Computed values

Task: estimate the LDA result for a (11-20)-oriented surface of barium gold silicide (BaAu3Si) (No. 160) (t_film = 6.8 Å) (remark: doubtful: it includes the strain energy of another functional's geometry).
Answer: specific surface energy 1.29 J/m²

Q: What does PBEsol give for zirconium palladium platinum germanide (Zr4PdPt3Ge4) (No. 6)?
A: The formation enthalpy is -1.05 eV per atom.

Task: estimate the HSE06 result for PtPd3Cu3 intermetallic (No. 148).
Answer: D(E) averaged from about 0.4 eV below to about 0.4 eV above EF 0.552 states/eV per atom

Task: estimate the PBEsol result for a neutral O vacancy (4-fold site) in CdVO3 (Pnma) (40-atom cell) (remark: doubtful).
Answer: theoretical largest spacing between adjacent energy levels near the Fermi level 0.739 eV

Task: estimate the r2SCAN result for HfPdCuSi2 (I-4m2).
Answer: formation enthalpy -0.60 eV per atom

Q: What does r2SCAN give for a neutral La interstitial in LaPtAlSi2 (I4mm) (45-atom cell)?
A: The D(E) averaged from about 0.4 eV below to about 0.4 eV above EF is 0.345 states/eV per atom.

Task: estimate the MACE-MPA-0 (machine-learned potential) result for Al(Nb) in 2H-NbSe2 (on 1 of 8 sublattice sites) (remark: doubtful: it includes the strain energy of another functional's geometry).
Answer: substitutional energy 1.92 eV

Task: estimate the PBEsol result for a (001)-oriented surface of nickel gallium oxide (NiGaO3) (No. 148) (t_film = 8.8 Å).
Answer: conduction band minimum below the vacuum level 5.13 eV